Simulation summary

## a-HfO2 (6.7 OH/nm²), reaction Hf(NMe2)4 → HfC8H24N4(H)* (in which the surface's O-H bond parts, with what it took from the surface in brackets; Hf(NMe2)4 = tetrakis(dimethylamido)hafnium) at a full inhibitor layer of (3-aminopropyl)triethoxysilane (bound by APTES + H* → SiC7H18NO2* + C2H6O; 1.7 per nm²), less one molecule per cell,, 1.19 nm² periodic slab, gas held at 10 Pa
transition-state theory on ωB97M-V//r2SCAN+rVV10 results
remark: not checked against measurements; from a constrained structure, not a true saddle; one patch of a glass that a learned potential made; the product can fall back, so it assumes a further step that takes 1 s; the reference layer relaxed to a lower form; with estimated vibrations
lg(r_net / s⁻¹) per site, competing pathways excluded, T = 150 °C: 4.1
lg(r_net / s⁻¹) per site, competing pathways excluded, T = 250 °C: 1.1
lg(r_net / s⁻¹) per site, competing pathways excluded, T = 350 °C: -2.4

## pristine Ru(0001), reaction Ru(acac)3 → Ru(acac)2* + acac* (Ru(acac)3 = tris(acetylacetonato)ruthenium) at a full inhibitor layer of butanethiol (bound by BuSH → C4H9S* + ½ H2; 5.7 per nm²), less one molecule per cell,, 1.57 nm² periodic slab, gas held at 10 Pa
transition-state theory on optB88-vdW//r2SCAN+rVV10 results
remark: not checked against measurements; a structure isn't fully relaxed; a surface atom is drawn up, over an unknown barrier; from a constrained structure, not a true saddle; the final products' energy is unknown; with estimated vibrations
lg(r_net / s⁻¹) per site, competing pathways excluded, T = 150 °C: -64.2
lg(r_net / s⁻¹) per site, competing pathways excluded, T = 250 °C: -53.3
lg(r_net / s⁻¹) per site, competing pathways excluded, T = 350 °C: -45.9

## bare TiN(100), reaction AlH3(NMe3) → AlH3* + NMe3* (AlH3(NMe3) = trihydrido(trimethylamine)aluminium) at a full inhibitor layer of aniline (bound by aniline → C6H6N* + ½ H2; 4.5 per nm²), 1.78 nm² cell, gas at 10 Pa
transition-state theory on optB88-vdW//r2SCAN+rVV10 results
remark: not checked against measurements; a by-product's leaving isn't counted; a higher saddle may lie on the way; from a constrained structure, not a true saddle; its electronic state is in doubt; other bonds change too; the inhibitors move aside, over an unknown barrier; the product can fall back, so it assumes a further step that takes 1 s; with estimated vibrations
lg(r_net / s⁻¹) per site, competing pathways excluded, T = 150 °C: -26.8
lg(r_net / s⁻¹) per site, competing pathways excluded, T = 250 °C: -21.7
lg(r_net / s⁻¹) per site, competing pathways excluded, T = 350 °C: -19.1

## a-SiO2 (4.1 OH/nm²), reaction C2H6ClSi* + H2 → C2H7ClSi + H* at a full inhibitor layer of dichlorodimethylsilane (bound by SiMe2Cl2 + H* → SiC2H6Cl* + HCl; 2.8 per nm²), 1.45 nm² periodic slab, gas held at 10 Pa
transition-state theory on optB88-vdW//r2SCAN+rVV10 results
remark: r2SCAN+rVV10 missed its lab check on layers' densities and losses; one patch of a glass that a learned potential made; the loss may only thin the layer; the slab has a lower form
lg(r_net / s⁻¹) per site, competing pathways excluded, T = 150 °C: -28.1
lg(r_net / s⁻¹) per site, competing pathways excluded, T = 250 °C: -22.3
lg(r_net / s⁻¹) per site, competing pathways excluded, T = 350 °C: -18.3
lg(r_net / s⁻¹) per site, competing pathways excluded, T = 450 °C: -15.5